Simulation summary

[DFT (PBEsol)] K2CuBiF6 [P4/mmm]: volume per atom = 18 Å^3/atom